Simulation summary

## reaction of Mo(PF3)6 gas with 18 H2 gas to form solid molybdenum, 6 PH3(g) and 18 HF(g)
optB88-vdW//rev-vdW-DF2 results
remark: this method missed its lab check, putting depositions too far uphill
E_elec(products) − E_elec(reactants): 12.40 eV
Gibbs reaction energy at 200 °C, all gases at 1 bar each: 8.02 eV
Gibbs reaction energy at 300 °C, all gases at 1 bar each: 6.87 eV
Gibbs reaction energy at 400 °C, all gases at 1 bar each: 5.77 eV

## reaction Ru(EtCp)(dmpd)(g) + 14 NH3(g) → Ru(s) + 14 HCN(g) + 24 H2(g), dmpd: 2,4-dimethylpentadienyl
RPBE//rev-vdW-DF2 results
remark: this method missed its lab check, putting depositions too far uphill
E_elec(products) − E_elec(reactants): 28.67 eV
Gibbs reaction energy at 200 °C, all gases at 1 bar each: 8.38 eV
Gibbs reaction energy at 300 °C, all gases at 1 bar each: 5.30 eV
Gibbs reaction energy at 400 °C, all gases at 1 bar each: 2.17 eV

## reaction Ir(CH2CHCH2)(CO)3(g) → Ir(s) + CH2CCH2(g) + 3 CO(g) + 1/2 H2(g)
rev-vdW-DF2 results
remark: this method missed its lab check, putting depositions too far uphill
E_elec(products) − E_elec(reactants): 3.26 eV
Gibbs reaction energy at 200 °C, all gases at 1 bar each: 0.56 eV
Gibbs reaction energy at 300 °C, all gases at 1 bar each: 0.07 eV
Gibbs reaction energy at 400 °C, all gases at 1 bar each: -0.42 eV

## reaction NbI5(g) + 2 SiHCl3(g) + 9/2 H2(g) → NbSi2(s) + 6 HCl(g) + 5 HI(g)
optB88-vdW//rev-vdW-DF2 results
remark: this method missed its lab check, putting depositions too far uphill
E_elec(products) − E_elec(reactants): 6.99 eV
Gibbs reaction energy at 200 °C, all gases at 1 bar each: 4.42 eV
Gibbs reaction energy at 300 °C, all gases at 1 bar each: 3.92 eV
Gibbs reaction energy at 400 °C, all gases at 1 bar each: 3.43 eV

## reaction 1/2 [CoCl2]2(g) + 3 SiH4(g) → CoSi2(s) + SiCl2(g) + 6 H2(g)
optB88-vdW//rev-vdW-DF2 results
remark: this method missed its lab check, putting depositions too far uphill
E_elec(products) − E_elec(reactants): -2.26 eV
Gibbs reaction energy at 200 °C, all gases at 1 bar each: -4.13 eV
Gibbs reaction energy at 300 °C, all gases at 1 bar each: -4.48 eV
Gibbs reaction energy at 400 °C, all gases at 1 bar each: -4.84 eV

## reaction of RhF6 gas with 3 CH3CH(CH3)OH gas to form solid rhodium, 3 CH3C(CH3)O(g) and 6 HF(g)
optB88-vdW//rev-vdW-DF2 results
remark: this method missed its lab check, putting depositions too far uphill
E_elec(products) − E_elec(reactants): -4.87 eV
Gibbs reaction energy at 200 °C, all gases at 1 bar each: -8.89 eV
Gibbs reaction energy at 300 °C, all gases at 1 bar each: -9.66 eV
Gibbs reaction energy at 400 °C, all gases at 1 bar each: -10.42 eV

## the reaction IrH(PF3)4(g) + SiH4(g) → IrSi(s) + 4 PF3(g) + 5/2 H2(g)
RPBE//rev-vdW-DF2 results
remark: this method missed its lab check, putting depositions too far uphill
E_elec(products) − E_elec(reactants): 0.39 eV
Gibbs reaction energy at 200 °C, all gases at 1 bar each: -3.03 eV
Gibbs reaction energy at 300 °C, all gases at 1 bar each: -3.66 eV
Gibbs reaction energy at 400 °C, all gases at 1 bar each: -4.30 eV

## reaction TiCl4(g) + 3/2 [AlCl3]2(g) + 13/2 H2(g) → Al3Ti(s) + 13 HCl(g)
optB88-vdW//rev-vdW-DF2 results
remark: this method missed its lab check, putting depositions too far uphill
E_elec(products) − E_elec(reactants): 15.24 eV
Gibbs reaction energy at 200 °C, all gases at 1 bar each: 12.42 eV
Gibbs reaction energy at 300 °C, all gases at 1 bar each: 11.83 eV
Gibbs reaction energy at 400 °C, all gases at 1 bar each: 11.26 eV

## reaction MoO2Cl2(g) + 8 SiHCl3(g) → MoSi2(s) + 3 SiCl4(g) + 2 SiCl3OH(g) + SiCl2(g) + 6 HCl(g)
RPBE//rev-vdW-DF2 results
remark: this method missed its lab check, putting depositions too far uphill
E_elec(products) − E_elec(reactants): 2.48 eV
Gibbs reaction energy at 200 °C, all gases at 1 bar each: 0.92 eV
Gibbs reaction energy at 300 °C, all gases at 1 bar each: 0.58 eV
Gibbs reaction energy at 400 °C, all gases at 1 bar each: 0.24 eV

## reaction [NiCl2]2(g) + 4 Si2Cl6(g) → Ni2Si(s) + 7 SiCl4(g)
r²SCAN+rVV10//rev-vdW-DF2 results
remark: this method missed its lab check, putting depositions too far uphill
E_elec(products) − E_elec(reactants): -6.41 eV
Gibbs reaction energy at 200 °C, all gases at 1 bar each: -7.06 eV
Gibbs reaction energy at 300 °C, all gases at 1 bar each: -7.16 eV
Gibbs reaction energy at 400 °C, all gases at 1 bar each: -7.26 eV

## reaction 5 PtSi(s) + Pt(acac)2(g) → 3 Pt2Si(s) + 2 SiO2(s) + 13/2 C(s) + 7/2 CH4(g), acac: acetylacetonate
rev-vdW-DF2 results
remark: this method missed its lab check, putting depositions too far uphill
E_elec(products) − E_elec(reactants): -13.15 eV
Gibbs reaction energy at 200 °C, all gases at 1 bar each: -14.18 eV
Gibbs reaction energy at 300 °C, all gases at 1 bar each: -14.36 eV
Gibbs reaction energy at 400 °C, all gases at 1 bar each: -14.52 eV

## reaction Ni(acac)2(g) + SiH2Cl2(g) → NiSi(s) + 3 C2H2(g) + 4 CO(g) + 4 H2(g) + 2 HCl(g), acac: acetylacetonate
rev-vdW-DF2 results
remark: this method missed its lab check, putting depositions too far uphill
E_elec(products) − E_elec(reactants): 13.75 eV
Gibbs reaction energy at 200 °C, all gases at 1 bar each: 4.70 eV
Gibbs reaction energy at 300 °C, all gases at 1 bar each: 3.12 eV
Gibbs reaction energy at 400 °C, all gases at 1 bar each: 1.52 eV

## reaction TaBr5(g) + Si2Cl6(g) + 11/2 H2(g) → TaSi2(s) + 5 HBr(g) + 6 HCl(g)
optB88-vdW//rev-vdW-DF2 results
remark: this method missed its lab check, putting depositions too far uphill
E_elec(products) − E_elec(reactants): 7.81 eV
Gibbs reaction energy at 200 °C, all gases at 1 bar each: 5.21 eV
Gibbs reaction energy at 300 °C, all gases at 1 bar each: 4.68 eV
Gibbs reaction energy at 400 °C, all gases at 1 bar each: 4.17 eV

## reaction TiCl4(g) + 2 SiCl4(g) + 6 H2(g) → TiSi2(s) + 12 HCl(g)
rev-vdW-DF2 results
remark: this method missed its lab check, putting depositions too far uphill
E_elec(products) − E_elec(reactants): 9.03 eV
Gibbs reaction energy at 200 °C, all gases at 1 bar each: 6.76 eV
Gibbs reaction energy at 300 °C, all gases at 1 bar each: 6.29 eV
Gibbs reaction energy at 400 °C, all gases at 1 bar each: 5.81 eV

## the reaction 4/3 RhAl(s) + Rh(CH2CHCH2)(CO)2(g) → 2/3 Al2O3(s) + 7/3 Rh(s) + 15/4 C(s) + 5/4 CH4(g)
optB88-vdW//rev-vdW-DF2 results
remark: this method missed its lab check, putting depositions too far uphill
E_elec(products) − E_elec(reactants): -7.31 eV
Gibbs reaction energy at 200 °C, all gases at 1 bar each: -6.71 eV
Gibbs reaction energy at 300 °C, all gases at 1 bar each: -6.59 eV
Gibbs reaction energy at 400 °C, all gases at 1 bar each: -6.46 eV

## reaction Ni(CH2CHCH2)Cp(g) + 6 SiH2I2(g) → NiSi2(s) + CpH(g) + 4 SiHI3(g) + CH3CHCH2(g) + 3 H2(g)
optB88-vdW//rev-vdW-DF2 results
remark: this method missed its lab check, putting depositions too far uphill
E_elec(products) − E_elec(reactants): -2.21 eV
Gibbs reaction energy at 200 °C, all gases at 1 bar each: -3.05 eV
Gibbs reaction energy at 300 °C, all gases at 1 bar each: -3.23 eV
Gibbs reaction energy at 400 °C, all gases at 1 bar each: -3.42 eV

## reaction Co(CH2CHCH2)(CO)3(g) + 2 SiHCl3(g) + 1/2 H2(g) → CoSi(s) + SiCl4(g) + 3/2 C2H4(g) + 3 CO(g) + 2 HCl(g)
optB88-vdW//rev-vdW-DF2 results
remark: this method missed its lab check, putting depositions too far uphill
E_elec(products) − E_elec(reactants): 3.22 eV
Gibbs reaction energy at 200 °C, all gases at 1 bar each: 0.43 eV
Gibbs reaction energy at 300 °C, all gases at 1 bar each: -0.11 eV
Gibbs reaction energy at 400 °C, all gases at 1 bar each: -0.64 eV

## the reaction 2 TiSi(s) + SiH2Cl2(g) → 3/2 TiSi2(s) + 1/2 TiCl4(g) + H2(g)
RPBE//rev-vdW-DF2 results
remark: this method missed its lab check, putting depositions too far uphill
E_elec(products) − E_elec(reactants): -0.28 eV
Gibbs reaction energy at 200 °C, all gases at 1 bar each: -0.55 eV
Gibbs reaction energy at 300 °C, all gases at 1 bar each: -0.60 eV
Gibbs reaction energy at 400 °C, all gases at 1 bar each: -0.65 eV

## reaction 6 Al(CH3)3(g) + 1/2 [ScI3]2(g) → Al3Sc(s) + 3 AlI(g) + 18 CH3(g)
RPBE//rev-vdW-DF2 results
remark: this method missed its lab check, putting depositions too far uphill
E_elec(products) − E_elec(reactants): 34.34 eV
Gibbs reaction energy at 200 °C, all gases at 1 bar each: 23.46 eV
Gibbs reaction energy at 300 °C, all gases at 1 bar each: 21.54 eV
Gibbs reaction energy at 400 °C, all gases at 1 bar each: 19.64 eV

## reaction PtCl2(CO)2(g) + Si2H6(g) → PtSi(s) + SiCl2(g) + 2 CO(g) + 3 H2(g)
rev-vdW-DF2 results
remark: this method missed its lab check, putting depositions too far uphill
E_elec(products) − E_elec(reactants): -0.68 eV
Gibbs reaction energy at 200 °C, all gases at 1 bar each: -3.28 eV
Gibbs reaction energy at 300 °C, all gases at 1 bar each: -3.77 eV
Gibbs reaction energy at 400 °C, all gases at 1 bar each: -4.26 eV

## reaction 5 TaF5(g) + 7/2 H2(g) + 6 NH3(g) → Ta5N6(s) + 25 HF(g)
r²SCAN+rVV10//rev-vdW-DF2 results
remark: this method missed its lab check, putting depositions too far uphill
E_elec(products) − E_elec(reactants): 18.97 eV
Gibbs reaction energy at 200 °C, all gases at 1 bar each: 12.75 eV
Gibbs reaction energy at 300 °C, all gases at 1 bar each: 11.51 eV
Gibbs reaction energy at 400 °C, all gases at 1 bar each: 10.25 eV

## reaction Ni(PF3)4(g) + 1/2 [Al(N(CH3)2)3]2(g) → NiAl(s) + 4 PF3(g) + 3 CH3NCH2(g) + 3/2 H2(g)
optB88-vdW//rev-vdW-DF2 results
remark: this method missed its lab check, putting depositions too far uphill
E_elec(products) − E_elec(reactants): 6.12 eV
Gibbs reaction energy at 200 °C, all gases at 1 bar each: 0.05 eV
Gibbs reaction energy at 300 °C, all gases at 1 bar each: -1.04 eV
Gibbs reaction energy at 400 °C, all gases at 1 bar each: -2.12 eV